According to HISS, a Ge monovacancy near the interface between SiO₂ and Ge(001) (3.4 Å deep on the Ge side of interface 1, 4 Ge bonds at the site) (remark: one site in one model; a nearby site is lower; a lower state of another sort isn't counted; not converged with the cell's size; the same calculation in HSE06 missed its lab check) has an effective U for charge state 0 of 0.27 eV and an effective U for charge state -1 of 0.24 eV.
At the HSE06 level, In replacing La (InLa) in hexagonal La₂O₃ shows a shortest In–O bond length, q = +2 of 2.08 Å, an In displacement from the ideal lattice site, charge state +2 of 0.55 Å, a shortest In–O bond length, q = 0 of 2.05 Å, an In displacement from the ideal lattice site, charge state 0 of 0.44 Å, a shortest In–O bond length, q = -2 of 2.42 Å and an In displacement from the ideal lattice site, charge state -2 of 0.25 Å.
According to PBE0-D3(BJ) on r²SCAN+rVV10 geometries, the reaction Te-O + NH3 → Te-NH2 + H-O of one molecule with one Te-O bond in amorphous TeO2 (at one 1.84 Å bond picked for a low transition state, with the attacked Te bonded to 4 O, and the leaving O to 1 Te) (remark: the same calculation in r2SCAN+rVV10 missed its lab check on reaction energies; a learned potential made the glass; the attacked bond doesn't fully break) has a Δ_rE relative to the infinitely separated molecule and glass, negative if exoergic of 0.31 eV.
According to rev-vdW-DF2, atomic H adsorbed on Al-terminated RuAl(100) precovered with 1.9 chd per nm² (1.61 nm² cell, chd: 1,3-cyclohexadiene) (remark: the program warned about an electronic state) has a total net Bader charge summed over the adsorbate atoms of -0.39 e, an adsorption-induced work function change of -0.03 eV and a top harmonic vibrational frequency of the adsorbed species of 1749 cm^-1.
At the RPBE ΔSCF on r²SCAN+rVV10 geometries level, a surface Cu atom (bonded to 9 Cu, and to I of the adsorbate; level with the adsorbate-free surface's top heavy atom; one of 8 alike) beside reacted InI3 (split into In (on Cu) and 3 × I (on Cu)) on adsorbate-free Cu (111) facet (coverage = 1.14/nm2) (remark: its lab check passed, but had no case like this; other products may be lower) shows a binding energy of the Cu 2p3/2 photoemission line (zero at the Fermi level, calibrated using one measured line) of 932.70 eV and a binding energy offset of the copper 2p3/2 photoemission peak from the substrate's own peak of -0.11 eV.
At the CCSD(T)//ωB97X-D3(BJ) level, dissociative ionization of gaseous Pt(CO)₃(NH₃) to Pt(CO)₃⁺ + NH₃ + 2e⁻ by electron impact (remark: not checked against measurements) shows a thermodynamic threshold (T = 0 K) of 8.66 eV.
According to PW6B95-D3(BJ)//ωB97X-D3(BJ), the reaction of Ga(CH₃)(NH₂)₂ with NH₃ to form Ga(NH₂)₃ and CH₄ in the gas phase has a Δ_rH(298 K) of -39.7 kJ mol⁻¹.
According to r²SCAN ΔSCF on r²SCAN+rVV10 geometries, a C atom (bonded to 2 H, N and C; one of 3 alike) of intact adsorbed Zr(NEtMe)4 on bare m-ZrO₂(1̄11) surface (coverage = 0.75/nm2) (remark: its lab check passed, but had no case like this) has a C 1s BE (vs. E_vac of the adsorbate-free surface, one-point calibration to experiment) of 290.31 eV.
According to RPBE//rev-vdW-DF2, the reaction H2* → 2 H* on Rh(100) (remark: it probably has a faster way to split; no saddle was found on the path; the top lies below the separated reactants or products) has a forward barrier on the proposed reaction coordinate, measured from the adsorbed reactant of -0.05 eV and a barrier along the proposed path, relative to the gas-phase reactant of 0.00 eV.
According to harmonic transition-state theory on r²SCAN+rVV10//rev-vdW-DF2, the reaction CH₃CHCH₂* → CH₂CHCH₂* + H* on Si-terminated IrSi(011) (axes b < a < c) precovered with 15.3 Si per nm² (surface cell area 1.57 nm²) (remark: the same calculation in rev-vdW-DF2 missed its lab check on clean surfaces' barriers; the surface itself rearranges; an adsorbed state may be short-lived; the barrier may be too high, as the path starts above the reactants' lowest state; the layer is metastable) has a log₁₀(k_−1/s⁻¹), reverse step, per site with θ = 1 for each reacting adsorbate, T = 300 °C of -2.2.
At the HSE06 level, a Si vacancy near the SiO₂/4H-SiC(112̄0) interface (0.7 Å into 4H-SiC from interface 2, site bonded to 3 C + 1 O) (remark: one site in one model; a metastable level; the defect moves or rebonds away from this site; includes a wider rearrangement of the stack; its rebonding leaves an atom further out short of a bond; a broken-symmetry spin state; this method missed its lab check) shows an E_t − E_v (0/-1), a-SiO₂ of 3.79 eV and an energy from the 0/-1 transition level up to the amorphous SiO₂ CBM of 3.69 eV.
According to optB88-vdW on rev-vdW-DF2 geometries, an ordered monolayer of the sulfonic acid C18H38O3S (R-SO3H → RSO3* + ½ H2, R = octadecyl) on bare Ir(111) (remark: not checked against measurements; a thicker slab probably binds a little more strongly; a small difference, which magnifies errors) has a reaction energy per additional molecule as coverage goes from 3.93 to 4.49 nm⁻² (negative if favourable) of -3.0 eV and a reaction energy per additional molecule as coverage goes from 4.49 to 5.24 nm⁻² (negative if favourable) of -1.0 eV.
According to CCSD(T)//ωB97X-D3(BJ), the ligand-exchange pathway from TiH₃I + BH₃ to TiH₄ + BH₂I in the gas phase (remark: not checked against measurements) has a Δ_rH(298 K) of 133.5 kJ mol⁻¹.
According to r²SCAN, a Zn atom (bonded to 5 O; to 4 O without the defect; 3.44 Å from the defect) at interstitial H (charge -1; as H on metal; nearest metals Zn at 1.7 Å, In at 1.9 Å, Zn at 2.6 Å, In at 3.2 Å and In at 3.3 Å) in amorphous InGaZnO_x (In/Ga/Zn molar ratio 5/1/3) (remark: such values missed their lab check; a learned potential made the glass; usually not the lowest form at this charge; includes a lasting rearrangement of the glass) has a ⁶⁷Zn NMR quadrupolar coupling parameter C_Q of -18.4 MHz and a quadrupolar asymmetry of 0.65.
At the r²SCAN level, an O atom (bonded to 3 Ga; 3.59 Å from the defect) at interstitial H (charge -1; as a hydroxyl; nearest metals Ga at 2.4 Å, Zn at 2.6 Å, In at 3.0 Å, Ga at 3.1 Å and Ga at 3.5 Å) in amorphous InGaZnO_x (In/Ga/Zn molar ratio 1/2/1) (remark: such values missed their lab check; a learned potential made the glass; it may ionize in a larger cell; metals trap two of the electrons, and in HSE06 such forms are almost never as stable as charge +1) shows a nuclear quadrupole coupling constant C_Q of ¹⁷O of 4.42 MHz and a quadrupolar asymmetry of 0.56.
According to TASK, Ga_Si near the SiO₂/GaN polar-face interfaces (depth 3.5 Å in a-SiO₂ from interface 1 with the Ga face (0001) of GaN, site with 4 O neighbours) (remark: one site in one model; one charge is only metastable; the same calculation in HSE06 missed its lab check) has a trap energy E_T − E_V for the 0/-1 transition, with respect to the GaN valence band of -0.06 eV.
According to LAK on r²SCAN geometries, an O atom (bonded to 3 Zn; to 4 Zn without the defect; 3.64 Å from the defect) at interstitial H (charge -1; as a hydroxyl; nearest metals Zn at 2.5 Å, Zn at 2.5 Å, Zn at 2.6 Å, Zn at 2.6 Å and Zn at 2.9 Å) in amorphous gallium zinc oxide with an atomic Ga:Zn ratio of 1:5 (remark: such values missed their lab check; a learned potential made the glass; it may ionize in a larger cell; metals trap two of the electrons, and in HSE06 such forms are almost never as stable as charge +1; includes a lasting rearrangement of the glass) has a nuclear quadrupole coupling constant C_Q of ¹⁷O of 2.95 MHz.
According to r²SCAN on HSE06 geometries, a defect pair of N replacing O and N replacing O (NO–NO) in anatase TiO₂ in I4₁/amd (charge +1, spin 1/2, about Cs symmetry, nucleus: Ti with 4 O at 1.88 to 1.93 Å and 2 N at 1.93 to 2.09 Å, 2.09 Å from the atom with the most spin) (remark: not checked against measurements; this charge is never the stable one) has a ⁴⁷Ti quadrupolar coupling constant of 36.8 MHz.
According to r²SCAN+rVV10, the ligand transfer F* + Sn(acac)2 → acac* + SnF(acac), which hands acac to the added Zr atom (originally bonded to 6 F) on β-ZrF₄(100) carrying one extra ZrF₄ formula unit (1.54 nm² surface cell) (remark: the product has a lower form) has a reaction ZPE change, ΔZPE_rxn (separated products minus separated reactants) of -0.01 eV.
At the r²SCAN-D4//ωB97X-D3(BJ) level, the ligand-exchange pathway from GaF₃ + SiCl₄ to GaClF₂ + SiCl₃F in the gas phase (remark: not checked against measurements) shows an activation enthalpy at 298 K relative to the separated reactants on the singlet surface of -17.6 kJ mol⁻¹.
According to RPBE, an ordered alloy with Ta substituting for 1 of 16 Ru atoms in Ru in P6₃/mmc (modeled as electrically neutral Ru₁₅Ta in a P6̄m2 cell) has an average lattice constant a (per host unit cell) of 2.748 Å and an average lattice parameter c referred to the host unit cell of 4.349 Å.
According to RPBE, GaSb in F4̄3m (compression ∥ [100], all other σ_ij = 0) has a true compressive stress at 12% compression of 4.80 GPa, a true compressive stress at 14% compression of 5.07 GPa, a true compressive stress at 16% compression of 5.15 GPa, a true compressive stress at 18% compression of 5.16 GPa and a true compressive stress at 20% compression of 4.97 GPa.
According to rev-vdW-DF2, a SiH₂Cl adsorbate on Si-terminated Mo₃Si(110) bearing 8.9 Cl atoms nm⁻² (surface cell area 1.35 nm²) (remark: this method missed its lab check on clean surfaces) has a formation energy taking SiH₄(g), HCl(g) and H₂(g) as reference states of -0.07 eV and an E_ads − E_ads(clean surface), positive if weaker of 1.91 eV.
At the r²SCAN level, SiO2 in P41212 (α-cristobalite structure, in tension along [110], other stresses relaxed) (remark: not checked against measurements; the structure may change to another form before the highest stress; in r2SCAN an instability sets in before the peak; the crystal gives way abruptly) shows a critical engineering strain ε_c at peak tensile stress of 53.8 %.
According to PBEsol on HSE06 geometries, C on N's site next to Si on N's site in β-Si3N4 in P63/m (charge +1, spin 1/2, on the N site with 3 Si at a mean 1.73 Å and the N site with 3 Si at a mean 1.73 Å, about C1 symmetry, nucleus: Si with 3 N at 1.70 to 1.72 Å and 1 Si at 2.21 Å, 2.21 Å from the atom with the most spin) (remark: this charge is never the stable one) has a Voronoi atomic spin population ρ of 0.033 electrons.
According to PBEsol, polar orthorhombic (Pca21) HfO2 with Se on 3.12% of the anion sites (stress-free, Hf32O62Se2 cell, single domain, axis 1 the long one and 3 along the polarization as counted from fluorite) (remark: not checked against measurements) has an elastic stiffness coefficient c44 (Voigt notation) of 59 GPa, an elastic stiffness coefficient c55 (Voigt notation) of 86 GPa and an elastic stiffness coefficient c66 (Voigt notation) of 126 GPa.
At the rev-vdW-DF2 level, an ordered monolayer of the carboxylic acid C9H18O2 (R-COOH → RCOO* + H*, R = octyl, H* on a surface anion) on uncovered (110) surface of GeO₂ with the rutile structure (2.8 molecules/nm², 1 per cell) (remark: sensitive to the slab's thickness) shows a number of gauche defects in the tails of 0 per cell, an average number of bonds between adsorbate and surface, N_b of 2 per molecule and an average distance from the adsorbate's O to the surface Ge atoms it is bonded to of 2.02 Å.
At the HSE06 level, Al on Si's site next to As on Si's site in 4H-SiC in P63mc (in its lowest form at each charge) (remark: not checked against measurements) shows a lowest eigenvalue of the elastic dipole tensor in charge state 0 (positive for lattice expansion) of 7.6 eV, an intermediate eigenvalue of the elastic dipole tensor in charge state 0 (positive for lattice expansion) of 7.8 eV and a maximum eigenvalue of the elastic dipole tensor P_ij for q = 0 (positive = expansive) of 8.0 eV.
According to ωB97M-V//ωB97X-D3(BJ), the gas-phase dissociative electron attachment e⁻ + WCl5(NEt2) → WCl5⁻ + NEt2 (remark: not checked against measurements; far from the other functionals) has a thermodynamic threshold (T = 0 K) of -1.66 eV.
At the HSE06 level, a defect pair of Zr replacing Al and Zn replacing Al (ZrAl–ZnAl) in sapphire (Al₂O₃) (lowest formation energy configuration for each q) (remark: the supercell may bias an open shell's anisotropy; not checked against measurements) shows a slope of defect formation energy vs. (001) biaxial tensile strain, charge state +1, Fermi level at VBM of -363 meV/%, a strain sensitivity of the defect formation energy under [100] uniaxial tensile stress, signed minimum over orientations (q = +1, Fermi level at VBM) of -144 meV/% and an upper limit over orientations of the formation energy vs. tensile strain slope, uniaxial stress along [100], charge +1, Fermi energy at the valence band edge of -118 meV/%.
At the PBEsol on HSE06 geometries level, S replacing O (SO) in B4 ZnO (charge +1, spin 1/2, about C1 symmetry, nucleus: Zn with 3 O at 1.95 to 1.96 Å and 1 S at 2.27 Å, 2.27 Å from the atom with the most spin) (remark: this charge is never the stable one; not fully relaxed; probably depends on the cell's size; sensitive to the k-mesh) shows a quadrupole coupling constant of ⁶⁷Zn of 12.1 MHz and a Voronoi atomic spin population ρ of 0.006 electrons.
At the binary-encounter-Bethe (BEB) theory on G0W0 levels//ωB97X-D3(BJ) level, gaseous OMCTS (name: octamethylcyclotetrasiloxane) (remark: not checked against measurements) shows a total ionisation cross section σ_ion for 100 eV electrons of 42.4 Å², a total ionisation cross section σ_ion for 200 eV electrons of 33.7 Å², a total ionisation cross section σ_ion for 500 eV electrons of 19.8 Å² and a total ionisation cross section σ_ion for 1000 eV electrons of 12.0 Å².